Q: What does r2SCAN+rVV10 give for the (11-1) face of C7H4OClF (space group P2_1/c)?
A: The surface energy per unit area is 0.14 J/m².

Task: estimate the r2SCAN+rVV10 result for the (100) face of BiGeSe (space group C2/m).
Answer: surface energy per unit area 0.20 J/m²

Q: What does r2SCAN give for the (10-2) face of NbHf4ScSi4 (space group Pm)?
A: The surface energy per unit area is 2.27 J/m².

Task: estimate the r2SCAN result for the (100) surface of Fe5Si2B (space group I4/mcm).
Answer: surface energy per unit area 2.37 J/m²

Q: What does r2SCAN+rVV10 give for the (0001) face of GaNiSr2 (space group R3m) (non-spin-polarized)?
A: The surface energy per unit area is 0.37 J/m².

Q: What does r2SCAN give for the (001) face of FeSr3O6 (space group P2_1/c)?
A: The surface energy per unit area is 0.52 J/m².

Q: What does r2SCAN give for the (120) face of Hf5Te4 (space group I4/m)?
A: The surface energy per unit area is 0.69 J/m².

Task: estimate the r2SCAN result for the (112) face of Co2Mn5 (space group C2/m).
Answer: surface energy per unit area 2.02 J/m²

Task: estimate the r2SCAN+rVV10 result for the (40-1) face of InRb2Ge4As7 (space group Cm).
Answer: surface energy per unit area 0.45 J/m²

Task: estimate the r2SCAN+U+rVV10 result for the (001) face of Ag2Ba2O5 (space group Pna2_1).
Answer: surface energy per unit area 0.66 J/m²

Q: What does r2SCAN give for the (100) face of SnIn2CaN4 (space group I-42m)?
A: The surface energy per unit area is 1.11 J/m².

Task: estimate the r2SCAN result for the (110) face of ZnFe (space group P4/mmm).
Answer: surface energy per unit area 1.84 J/m²